Relaxed structures from a DFT study of Cu on Ga's site at the threading mixed (a+c) dislocation in GaN (P63mc)

They can include metastable forms and reference structures, such as a clean host or a free molecule. Learned potentials proposed many of the starting structures, and made any amorphous part.

The defect in the dipole's cell (CuGa335N336, charge -2), relaxed in r2SCAN:
672
Lattice="19.2073 -19.3712 2.4399 18.9034 19.3712 -3.2153 0 0 10.3674" pbc="T T T"
N 16.959 11.99 -1.865
N 21.712 9.216 -1.767
N 20.172 11.984 -1.754
N 23.339 11.996 -1.788
N 15.488 14.835 -1.82
N 18.73 14.766 -1.663
N 21.922 14.762 -1.636
Ga 28.066 7.423 -1.492
Ga 13.681 10.167 -1.543
N 17.466 17.566 -1.459
Ga 15.297 7.292 -1.373
Ga 26.459 10.155 -1.366
N 20.633 17.535 -1.438
Ga 16.895 10.12 -1.27
Ga 15.341 12.951 -1.319
Ga 24.928 7.418 -1.19
Ga 23.305 10.156 -1.172
Ga 24.941 12.913 -1.182
Ga 26.66 4.706 -1.107
Ga 18.551 7.351 -1.131
Ga 21.765 7.388 -1.074
Ga 20.118 10.134 -1.142
Ga 18.573 12.9 -1.129
Ga 21.775 12.907 -1.087
Ga 17.145 15.699 -1.014
Ga 20.344 4.614 -0.899
Ga 23.527 4.648 -0.924
Ga 20.354 15.672 -0.942
Ga 28.619 2.088 -0.773
Ga 35.312 0.977 -0.662
Ga 25.473 1.924 -0.679
Ga 19.077 18.451 -0.727
Ga 32.144 1.306 -0.622
Ga 19.151 1.823 -0.607
Ga 22.315 1.868 -0.615
N 32.659 4.858 -0.526
Ga 21.072 -0.925 -0.277
Ga 24.233 -0.882 -0.303
Ga 27.373 -0.784 -0.347
N 7.077 4.639 -0.277
Ga 34.131 3.797 -0.171
Ga 12.852 0.536 -0.114
N 10.349 4.572 -0.105
N 8.858 7.391 -0.053
Ga 26.271 -3.618 0.047
Ga 9.881 0.839 0.037
Ga 3.559 0.919 0.045
Ga 6.728 0.911 0.04
N 31.384 -4.395 0.147
N 10.522 10.194 0.114
N 12.117 7.319 0.229
Ga 16.801 -3.8 0.325
Ga 5.438 3.695 0.262
Ga 8.649 3.663 0.336
N 29.379 4.856 0.289
Ga 28.054 -6.331 0.383
Ga 29.673 -3.383 0.372
N 13.71 4.407 0.411
N 27.961 7.505 0.443
N 13.723 10.171 0.43
Cu 31.188 4.215 0.501
Ga 7.205 6.468 0.459
Ga 11.923 3.574 0.565
Ga 10.425 6.412 0.648
N 15.328 7.279 0.6
N 26.396 10.2 0.577
N 15.373 12.961 0.649
Ga 31.288 -6.286 0.744
N 12.204 -4.771 0.725
N 16.916 10.12 0.696
Ga 15.401 -6.591 0.83
N 26.549 4.687 0.83
N 18.564 7.331 0.833
N 24.886 7.423 0.756
N 20.114 10.135 0.815
N 23.276 10.171 0.778
N 18.572 12.915 0.831
N 24.891 12.954 0.767
N 10.642 -7.434 0.883
N 17.131 4.504 0.941
Ga 29.595 6.591 0.881
N 21.758 7.377 0.88
Ga 12.081 9.204 0.876
N 21.749 12.93 0.867
N 17.126 15.722 0.948
N 33.519 -1.663 0.971
N 23.511 4.621 1.027
Ga 13.671 6.288 1.026
N 20.321 15.703 1.015
N 20.36 4.582 1.061
Ga 28.013 9.285 1.065
Ga 13.688 12.058 1.076
N 7.551 -7.387 1.239
Ga 13.848 -4.072 1.185
Ga 33.11 -3.532 1.214
N 30.45 -1.33 1.163
N 28.693 1.994 1.175
Ga 15.275 9.175 1.196
N 19.039 18.491 1.228
Ga 12.276 -6.589 1.331
N 9.226 -4.664 1.269
N 35.342 1.019 1.297
N 32.157 1.234 1.326
N 22.343 1.831 1.343
N 25.515 1.865 1.281
Ga 26.51 6.53 1.317
Ga 24.881 9.25 1.348
N 16.018 1.634 1.369
N 19.176 1.779 1.353
Ga 28.191 3.847 1.397
Ga 16.953 6.401 1.415
Ga 18.509 9.201 1.411
Ga 16.929 11.984 1.351
Ga 23.339 11.994 1.444
Ga 15.427 14.803 1.384
Ga 10.693 -9.247 1.497
N 6.159 -4.606 1.498
Ga 23.376 6.478 1.529
Ga 21.718 9.226 1.462
Ga 20.154 11.979 1.471
N 11.206 -1.985 1.57
N 27.425 -0.875 1.621
Ga 15.618 3.505 1.607
Ga 20.192 6.452 1.56
Ga 18.692 14.748 1.557
Ga 21.897 14.748 1.593
N 8.059 -1.849 1.687
N 14.775 -1.359 1.718
N 17.915 -1.058 1.737
N 21.095 -0.967 1.68
N 24.262 -0.93 1.652
Ga 35.134 -0.864 1.714
Ga 25.133 3.726 1.698
Ga 9.165 -6.507 1.781
N 4.896 -1.831 1.759
Ga 32.037 -0.654 1.841
N 12.836 0.566 1.816
Ga 18.817 3.651 1.76
Ga 22 3.697 1.784
N 34.113 3.831 1.767
Ga 17.415 17.535 1.764
Ga 20.593 17.514 1.789
Ga 10.831 -3.825 1.851
N 19.885 -3.75 2.033
N 23.048 -3.714 1.964
N 26.268 -3.686 2.014
N 3.588 0.943 2.001
N 6.754 0.94 1.996
N 9.896 0.881 1.989
Ga 27.213 1.028 1.993
N 23.068 -14.726 2.119
Ga 7.766 -3.709 2.136
Ga 17.681 0.828 2.12
Ga 20.822 0.909 2.095
Ga 23.996 0.948 2.062
Ga 30.497 1.993 2.084
Ga 33.802 1.976 2.074
N 19.904 -14.722 2.174
N 21.628 -6.487 2.2
N 24.822 -6.461 2.193
N 5.464 3.719 2.221
N 16.798 -14.663 2.345
N 21.627 -11.98 2.265
N 24.824 -11.972 2.257
N 23.269 -9.225 2.269
N 26.483 -9.21 2.334
N 28.052 -6.442 2.348
N 16.778 -3.879 2.262
Ga 4.627 -3.692 2.254
N 29.556 -3.711 2.326
Ga 14.657 0.577 2.264
N 8.68 3.698 2.299
N 18.47 -11.967 2.412
N 20.092 -9.245 2.357
N 18.479 -6.533 2.375
Ga 22.739 -1.84 2.403
Ga 25.914 -1.793 2.389
Ga 29.067 -1.755 2.392
Ga 12.89 -1.413 2.417
Ga 9.707 -1.005 2.39
N 7.229 6.487 2.42
Ga 19.593 -18.452 2.507
Ga 16.403 -2.033 2.544
Ga 19.571 -1.884 2.454
Ga 3.342 -0.924 2.484
Ga 6.518 -0.931 2.452
N 11.954 3.593 2.523
N 30.955 3.791 2.506
N 16.939 -9.243 2.607
N 10.46 6.429 2.616
Ga 21.468 -15.685 2.714
N 15.334 -11.907 2.714
N 31.344 -6.32 2.718
Ga 21.506 -4.621 2.704
Ga 24.69 -4.58 2.69
Ga 11.563 1.696 2.722
Ga 2.03 1.846 2.721
Ga 5.204 1.85 2.709
Ga 8.381 1.816 2.729
Ga 32.577 4.66 2.706
Ga 18.328 -15.678 2.811
N 15.341 -6.551 2.769
Ga 27.933 -4.552 2.846
N 29.523 6.569 2.827
N 12.115 9.195 2.85
Ga 20.05 -12.921 2.926
Ga 23.215 -12.909 2.851
Ga 21.693 -10.154 2.938
Ga 24.871 -10.13 2.92
Ga 23.243 -7.369 2.857
Ga 26.442 -7.341 2.922
Ga 18.398 -4.681 2.866
Ga 7.092 4.613 2.945
Ga 28.083 -10.116 3.049
N 13.782 -9.227 2.997
Ga 20.091 -7.411 2.954
N 13.728 -3.771 3.001
N 13.733 6.298 3.004
N 27.961 9.26 3.008
Ga 16.913 -12.893 3.136
Ga 18.544 -10.167 3.105
Ga 10.355 4.531 3.107
N 13.718 12.061 3.052
N 12.183 -11.875 3.175
Ga 16.969 -7.437 3.231
Ga 29.682 -7.28 3.157
N 33.094 -3.547 3.175
Ga 8.847 7.381 3.163
N 15.307 9.169 3.169
N 12.213 -6.517 3.271
Ga 15.32 -4.716 3.331
Ga 31.299 -4.416 3.33
N 28.057 3.731 3.346
N 26.441 6.493 3.267
N 24.848 9.238 3.296
Ga 10.489 10.199 3.326
N 16.955 11.992 3.318
Ga 15.407 -10.141 3.426
N 10.63 -9.191 3.437
N 16.978 6.379 3.381
Ga 12.077 7.301 3.439
N 18.524 9.195 3.372
N 21.709 9.217 3.416
N 20.169 11.985 3.429
N 23.336 11.998 3.395
N 15.477 14.837 3.359
Ga 13.806 -12.826 3.533
N 15.541 3.52 3.541
Ga 29.65 4.768 3.497
N 20.178 6.427 3.517
N 23.334 6.45 3.481
N 18.726 14.767 3.52
N 21.92 14.764 3.548
N 25.052 3.678 3.643
Ga 13.677 10.169 3.64
Ga 13.838 -7.444 3.664
N 9.102 -6.454 3.725
N 35.098 -0.82 3.668
N 18.767 3.621 3.718
N 21.941 3.654 3.738
Ga 13.758 4.422 3.651
Ga 28.038 7.459 3.684
N 20.628 17.535 3.745
N 17.452 17.567 3.722
N 10.735 -3.735 3.788
N 32.049 -0.588 3.776
Ga 15.295 7.293 3.811
Ga 26.449 10.168 3.819
Ga 12.259 -10.111 3.853
N 27.076 0.969 3.945
N 30.274 1.346 3.918
Ga 16.893 10.121 3.913
Ga 15.337 12.952 3.864
Ga 12.351 -4.725 3.971
N 20.756 0.86 4.048
N 23.906 0.893 4.016
N 33.824 2.076 4.025
Ga 24.916 7.425 3.992
Ga 20.115 10.135 4.041
Ga 23.301 10.16 4.011
Ga 24.937 12.918 4.003
Ga 10.707 -7.413 4.127
N 7.699 -3.656 4.083
N 17.626 0.789 4.069
Ga 26.61 4.716 4.069
Ga 18.549 7.352 4.053
Ga 21.76 7.389 4.109
Ga 18.571 12.901 4.055
Ga 21.773 12.908 4.097
N 4.577 -3.65 4.206
Ga 33.441 -1.736 4.177
N 14.62 0.551 4.197
Ga 17.087 4.557 4.155
Ga 17.143 15.699 4.17
Ga 20.353 15.673 4.241
N 25.827 -1.857 4.342
N 28.954 -1.772 4.321
Ga 20.338 4.614 4.285
Ga 23.509 4.649 4.261
N 19.512 -1.938 4.409
N 22.67 -1.894 4.356
N 12.831 -1.328 4.353
N 9.648 -0.952 4.351
N 3.295 -0.882 4.439
N 6.462 -0.884 4.408
Ga 28.585 2.09 4.386
N 19.621 -18.421 4.465
Ga 7.573 -7.38 4.48
Ga 9.254 -4.689 4.513
N 16.396 -2.111 4.495
Ga 35.315 0.975 4.525
Ga 32.191 1.241 4.536
Ga 25.465 1.915 4.499
Ga 19.073 18.452 4.456
Ga 15.993 1.712 4.59
Ga 19.149 1.823 4.576
Ga 22.311 1.866 4.567
N 21.487 -15.661 4.668
N 21.452 -4.663 4.657
Ga 6.149 -4.62 4.733
N 24.651 -4.619 4.651
Ga 30.296 -0.505 4.66
N 11.501 1.779 4.681
N 1.991 1.887 4.676
N 5.165 1.89 4.665
N 8.343 1.864 4.686
N 32.548 4.804 4.707
N 18.331 -15.646 4.763
N 23.228 -12.892 4.806
N 23.223 -7.386 4.812
N 18.321 -4.737 4.811
N 27.91 -4.563 4.813
Ga 11.152 -2.072 4.803
Ga 27.348 -0.795 4.842
N 20.049 -12.903 4.877
N 21.682 -10.151 4.889
N 24.879 -10.124 4.879
N 20.049 -7.429 4.902
N 26.448 -7.348 4.888
Ga 8.025 -1.883 4.913
Ga 21.07 -0.927 4.906
Ga 24.229 -0.889 4.879
N 7.075 4.641 4.907
N 28.107 -10.115 5.016
Ga 4.861 -1.852 4.987
Ga 14.743 -1.281 4.955
Ga 17.894 -0.997 4.959
Ga 34.128 3.792 4.986
N 16.896 -12.87 5.082
N 18.515 -10.163 5.051
N 29.712 -7.292 5.134
Ga 12.852 0.537 5.07
N 10.348 4.574 5.079
N 8.859 7.397 5.131
Ga 18.068 -17.508 5.216
N 16.904 -7.466 5.174
Ga 23.022 -3.678 5.192
Ga 26.225 -3.627 5.241
Ga 9.88 0.84 5.22
Ga 3.558 0.92 5.229
Ga 6.726 0.912 5.224
Ga 23.094 -14.753 5.349
N 15.207 -4.807 5.268
N 31.324 -4.403 5.298
Ga 19.872 -3.711 5.266
N 10.523 10.208 5.298
Ga 19.933 -14.76 5.409
N 15.355 -10.154 5.368
Ga 21.628 -6.463 5.432
Ga 24.806 -6.429 5.418
Ga 29.503 -3.571 5.438
Ga 5.436 3.696 5.446
N 29.526 4.822 5.434
N 12.116 7.323 5.413
N 13.748 -12.833 5.484
Ga 21.649 -11.994 5.498
Ga 24.832 -11.978 5.483
Ga 23.274 -9.215 5.499
Ga 16.799 -3.799 5.509
Ga 8.648 3.664 5.52
Ga 16.816 -14.723 5.582
Ga 18.506 -11.998 5.648
Ga 20.114 -9.243 5.593
Ga 26.473 -9.19 5.559
N 13.767 -7.472 5.605
Ga 18.499 -6.511 5.616
Ga 28.022 -6.376 5.584
N 13.708 4.41 5.594
Ga 7.206 6.471 5.644
N 27.976 7.481 5.625
N 13.721 10.178 5.613
Ga 11.922 3.576 5.749
N 12.198 -10.124 5.794
Ga 16.979 -9.272 5.848
Ga 31.18 4.096 5.813
Ga 10.425 6.415 5.832
N 15.327 7.282 5.784
N 26.404 10.19 5.763
N 15.376 12.965 5.832
Ga 31.278 -6.282 5.919
N 12.204 -4.768 5.91
N 24.892 7.422 5.939
N 16.916 10.121 5.879
Ga 15.379 -11.984 5.95
Ga 15.4 -6.589 6.014
N 26.595 4.696 6.01
N 18.565 7.331 6.016
N 20.115 10.135 5.998
N 23.278 10.169 5.962
N 18.573 12.915 6.015
N 24.894 12.95 5.952
N 10.641 -7.429 6.067
N 33.479 -1.665 6.141
N 17.132 4.505 6.125
Ga 29.607 6.605 6.073
N 21.76 7.377 6.063
Ga 12.08 9.21 6.061
N 21.75 12.928 6.051
N 17.134 15.723 6.132
Ga 13.84 -9.273 6.239
N 20.364 4.583 6.245
N 23.523 4.627 6.211
Ga 13.67 6.29 6.209
N 20.325 15.702 6.198
N 28.65 2.017 6.326
Ga 28.019 9.275 6.251
Ga 13.693 12.064 6.262
Ga 12.262 -11.935 6.413
N 7.547 -7.378 6.423
Ga 13.848 -4.069 6.371
Ga 33.111 -3.539 6.404
Ga 15.275 9.177 6.38
N 19.047 18.491 6.409
Ga 12.276 -6.586 6.515
N 9.225 -4.661 6.453
N 35.35 1.026 6.484
N 32.246 1.322 6.465
N 19.174 1.78 6.536
N 22.337 1.835 6.524
N 25.497 1.882 6.456
Ga 26.51 6.534 6.511
Ga 24.882 9.249 6.533
Ga 16.93 11.985 6.535
N 30.293 -0.52 6.571
N 16.017 1.633 6.552
Ga 28.221 3.853 6.601
Ga 16.953 6.402 6.599
Ga 18.51 9.201 6.595
Ga 21.718 9.227 6.646
Ga 23.34 11.993 6.629
Ga 15.442 14.806 6.577
Ga 10.691 -9.24 6.679
N 6.157 -4.602 6.682
Ga 20.194 6.452 6.744
Ga 23.378 6.482 6.716
Ga 20.156 11.978 6.655
Ga 18.697 14.747 6.742
N 11.205 -1.984 6.754
N 24.248 -0.921 6.833
N 27.353 -0.828 6.773
Ga 15.622 3.504 6.793
Ga 21.9 14.747 6.777
N 4.893 -1.83 6.942
N 8.057 -1.847 6.87
N 14.773 -1.36 6.901
N 17.913 -1.058 6.921
N 21.09 -0.965 6.863
Ga 35.127 -0.857 6.896
Ga 18.82 3.652 6.944
Ga 25.152 3.74 6.881
N 34.141 3.862 6.923
Ga 17.426 17.537 6.95
Ga 9.164 -6.503 6.965
Ga 10.831 -3.823 7.035
Ga 32.108 -0.58 7.026
N 12.836 0.566 6.999
Ga 22.008 3.7 6.968
Ga 20.598 17.513 6.973
N 23.047 -3.711 7.149
N 18.036 -17.46 7.171
N 19.884 -3.75 7.218
N 26.265 -3.66 7.203
N 3.589 0.944 7.184
N 6.754 0.94 7.179
N 9.895 0.882 7.172
Ga 23.986 0.957 7.245
Ga 27.174 1.058 7.18
Ga 30.383 1.526 7.191
N 23.065 -14.724 7.304
Ga 7.764 -3.708 7.32
Ga 17.68 0.828 7.304
Ga 20.819 0.911 7.279
Ga 33.83 2.02 7.281
N 19.893 -14.721 7.358
N 21.627 -11.979 7.449
N 24.826 -11.966 7.442
N 21.629 -6.486 7.384
N 24.825 -6.452 7.376
N 16.778 -3.88 7.446
Ga 4.625 -3.69 7.438
N 29.549 -3.559 7.378
Ga 14.657 0.577 7.447
N 5.465 3.72 7.404
N 16.773 -14.658 7.524
N 20.093 -9.246 7.541
N 23.271 -9.221 7.453
N 26.49 -9.191 7.522
N 28.067 -6.382 7.549
Ga 29.035 -1.635 7.474
N 8.681 3.698 7.483
N 18.468 -11.968 7.594
N 18.478 -6.535 7.56
Ga 19.568 -1.884 7.638
Ga 22.733 -1.837 7.587
Ga 25.899 -1.775 7.585
Ga 12.888 -1.41 7.6
Ga 9.707 -1.005 7.574
Ga 6.517 -0.93 7.636
N 31.067 3.72 7.626
N 7.23 6.489 7.604
Ga 19.592 -18.45 7.691
Ga 16.401 -2.035 7.728
Ga 3.339 -0.923 7.667
N 11.955 3.594 7.707
N 16.937 -9.25 7.79
N 10.461 6.43 7.799
Ga 21.463 -15.683 7.897
N 15.333 -11.924 7.893
N 31.343 -6.29 7.901
Ga 21.508 -4.62 7.888
Ga 24.697 -4.571 7.877
Ga 11.563 1.697 7.906
Ga 2.032 1.847 7.905
Ga 8.381 1.817 7.912
Ga 5.204 1.851 7.893
Ga 18.316 -15.676 7.993
Ga 23.216 -12.906 8.035
Ga 23.247 -7.365 8.041
N 15.341 -6.554 7.953
Ga 18.397 -4.683 8.05
Ga 27.981 -4.459 8.047
Ga 32.67 4.692 7.973
N 29.554 6.502 8.009
N 12.117 9.196 8.034
Ga 20.05 -12.92 8.11
Ga 21.695 -10.152 8.122
Ga 24.876 -10.12 8.105
Ga 20.093 -7.411 8.138
Ga 26.455 -7.312 8.111
Ga 7.093 4.615 8.129
Ga 28.085 -10.107 8.234
N 13.783 -9.232 8.18
N 13.729 -3.774 8.187
N 13.734 6.297 8.188
N 27.973 9.234 8.19
N 13.726 12.058 8.234
Ga 16.92 -12.892 8.327
Ga 18.546 -10.167 8.289
Ga 29.685 -7.263 8.344
Ga 10.355 4.532 8.291
Ga 8.848 7.384 8.347
N 12.186 -11.88 8.354
Ga 16.969 -7.441 8.415
N 33.117 -3.534 8.361
N 15.309 9.168 8.352
N 12.214 -6.522 8.455
Ga 15.321 -4.72 8.515
Ga 31.355 -4.404 8.546
N 28.113 3.72 8.521
N 26.455 6.483 8.453
N 24.853 9.232 8.479
Ga 10.492 10.204 8.509
Ga 15.408 -10.146 8.61
N 10.632 -9.197 8.621
N 16.98 6.378 8.565
Ga 12.078 7.302 8.623
N 18.526 9.194 8.556
Ga 13.818 -12.802 8.711
N 15.543 3.52 8.726
N 20.182 6.428 8.701
N 23.341 6.451 8.666
Ga 13.839 -7.447 8.848
N 35.119 -0.816 8.845
N 25.078 3.687 8.823
Ga 13.76 4.421 8.835
Ga 29.754 4.692 8.778
N 9.103 -6.458 8.908
N 32.105 -0.554 8.946
N 18.771 3.621 8.901
N 21.951 3.657 8.921
Ga 12.262 -10.111 9.04
N 10.736 -3.737 8.972
N 27.085 0.996 9.141
N 30.277 1.314 9.121
Ga 12.351 -4.728 9.155
N 20.759 0.862 9.232
N 23.912 0.902 9.201
N 33.816 2.083 9.234
Ga 10.708 -7.417 9.311
N 7.7 -3.658 9.267
N 17.628 0.789 9.253
Ga 17.09 4.557 9.339
N 4.579 -3.652 9.39
N 28.898 -1.712 9.369
Ga 33.467 -1.707 9.388
N 14.621 0.551 9.381
N 22.674 -1.889 9.541
N 25.832 -1.837 9.54
N 12.831 -1.329 9.537
N 9.649 -0.953 9.534
N 19.625 -18.421 9.647
N 19.515 -1.937 9.593
N 3.298 -0.883 9.622
N 6.464 -0.885 9.592
Ga 7.576 -7.385 9.664
Ga 9.255 -4.691 9.696
N 16.398 -2.111 9.679
N 21.461 -4.659 9.841
N 24.674 -4.608 9.837
Ga 30.33 -0.58 9.784
Ga 15.994 1.711 9.775
N 5.166 1.889 9.848
N 21.49 -15.66 9.851
N 18.34 -15.643 9.942
Ga 6.151 -4.622 9.917
N 11.501 1.778 9.864
N 1.993 1.886 9.86
N 8.344 1.863 9.87
N 23.231 -12.889 9.99
N 23.231 -7.38 9.996
N 18.325 -4.736 9.995
N 28.01 -4.486 10.018
Ga 11.153 -2.073 9.987
N 20.053 -12.9 10.06
N 21.687 -10.147 10.073
N 24.886 -10.116 10.063
N 20.053 -7.426 10.086
N 26.467 -7.325 10.072
Ga 8.026 -1.884 10.097
Ga 14.744 -1.282 10.139
Ga 17.895 -0.997 10.143
N 18.519 -10.159 10.234
N 28.111 -10.11 10.2
Ga 4.864 -1.854 10.17
N 16.903 -12.859 10.268
N 29.727 -7.285 10.316
Ga 18.076 -17.506 10.401
N 16.907 -7.464 10.357
Ga 19.877 -3.71 10.449
Ga 23.036 -3.674 10.373
Ga 23.096 -14.751 10.532
N 15.359 -10.15 10.549
N 15.209 -4.809 10.452
Ga 19.939 -14.757 10.592
N 13.753 -12.82 10.638
Ga 21.633 -6.459 10.615
Ga 24.817 -6.42 10.602
Ga 21.653 -11.991 10.682
Ga 24.835 -11.973 10.666
Ga 23.278 -9.211 10.682
Ga 26.481 -9.177 10.74
Ga 16.837 -14.712 10.772
Ga 18.512 -11.991 10.835
Ga 20.118 -9.24 10.777
N 13.767 -7.474 10.788
Ga 18.502 -6.51 10.8
N 12.199 -10.133 10.979
Ga 16.981 -9.269 11.033
Ga 15.381 -11.976 11.143
Ga 13.84 -9.275 11.425
Ga 12.27 -11.947 11.604
N 18.039 -17.461 12.355
